| Crystal | Case | Method | Remark | Result |
|---|---|---|---|---|
| a Si vacancy near the interface of SiO2 on Si(111) | 3.8 Å into the Si from interface 2, at a site bonded to 4 Si, Fermi level at the VBM of Si, against Si | HISS | one site in one model; the defect moves or rebonds away from this site; not checked against measurements | formation energy (charge +2) 3.01 eV |
| Hf on Si's site near the interface of pseudomorphic Si0.75Ge0.25 on Si(001) | 2.0 Å into the Si from interface 1, at a site bonded to 4 Si, Fermi level at the VBM of Si0.75Ge0.25, against hcp Hf and Si | DFT-HSE06 | one site in one model; includes a wider rearrangement of the stack; a hybrid's energy for a metal is a doubtful reference; not checked against measurements | formation energy (charge +2) 3.05 eV |
| F on O's site in amorphous InGaZnO4 | mean over 4 sites with 1 Ga + 1 Zn around the defect's anion, Fermi level at the conduction band minimum, against ½F2 and ½O2 | DFT-HSE06 | a learned potential made the glass; not checked against measurements; some sites trap no further electrons | formation energy (charge +1) -0.83 eV |
| CH2NH2 adsorbed on the Pt(111) surface | - | rev-vdW-DF2 | this method missed its lab check | formation energy (against CH4(g), NH3(g) and H2(g)) 0.00 eV |
| H interstitial near the amorphous Al2O3/monolayer WSe2 interface | 4.8 Å into the amorphous Al2O3 from interface 1, bonded to 1 O at charge +1, bonded to 2 Al at charge -1, Fermi level at the VBM of monolayer WSe2, against H2 molecules | HISS | one site in one model; not checked against measurements | formation energy (charge +1) -0.82 eV |
| Si on Al's site near the interface of amorphous Al2O3 on amorphous InGaZnO4 | 0.9 Å into the amorphous Al2O3 from interface 1, at a site bonded to 4 O, Fermi level at the VBM of amorphous InGaZnO4, against Si and fcc Al | DFT-HSE06 | one site in one model; a hybrid's energy for a metal is a doubtful reference; not checked against measurements | formation energy (charge +1) -1.59 eV |
| interstitial hydrogen in amorphous indium tin zinc oxide (In:Sn:Zn = 3:1:2) | mean over sites, Fermi level at the conduction band minimum, against ½H2 | DD-PBE0 | a learned potential made the glass; not checked against measurements | formation energy (charge +1) -0.79 eV; formation energy (charge -1, counting only the hydride at -1) 1.04 eV |
| CH3CH2CH2CH2 on the Si/Ti-terminated C54 TiSi2(131) surface (a < b < c setting) | - | optB88-vdW//rev-vdW-DF2 | the same calculation in rev-vdW-DF2 missed its lab check | formation energy (against CH4(g) and H2(g)) 1.60 eV |
| CCCHCHCHCO adsorbed on the Ir(100) surface | - | optB88-vdW//rev-vdW-DF2 | the same calculation in rev-vdW-DF2 missed its lab check | formation energy (against CH4(g), H2O(g) and H2(g)) 5.69 eV |
| Ru(Me-amd)(CO)2 adsorbed on Ru(10-15) precovered with 23.6 B per nm² | 1.69 nm² cell, Me-amd: N,N'-dimethylacetamidinate | optB88-vdW//rev-vdW-DF2 | the same calculation in rev-vdW-DF2 missed its lab check on clean surfaces; the search may have missed a lower arrangement of the layer | formation energy (against Ru(s), CH4(g), NH3(g), H2O(g) and H2(g)) 3.85 eV |
| interstitial H in amorphous In-La-O with an In/La atomic ratio of 5/1 | mean over sites, Fermi level at the conduction band minimum, against ½H2 | DFT-HSE06 | a learned potential made the glass; not checked against measurements | formation energy (charge +1) -0.80 eV; formation energy (charge -1, counting only the hydride at -1) 1.19 eV |
| SiH3SiH2 adsorbate on a tetragonal WSi2(112) slab with Si termination and a pre-existing Cl adlayer of 8.0 atoms nm⁻² | 1.24 nm² cell | RPBE//rev-vdW-DF2 | the same calculation in rev-vdW-DF2 missed its lab check on clean surfaces; the surface itself rearranges; the layer rearranges into a higher form than its reference, and a lower one may exist; the layer has a lower arrangement that the search missed; may include a further rebuilding of the surface | formation energy (against SiH4(g) and H2(g)) 1.46 eV; change in adsorption energy from the clean surface (positive if weaker) 1.87 eV |